ordered Hf1.5Zr0.5NbN3 (space group P-6m2, hexagonal)
functional: PBEsol
lowest optical phonon frequency at Γ (imaginary shown as negative): 68.70 1/cm
basal-plane ρ_e-ph at 300 K: 63.21 μΩ cm
phonon-limited resistivity along the c axis at 300 K: 21.07 μΩ cm
electron-phonon coupling constant λ: 0.443
electron mean free path at 300 K: 4.235 nm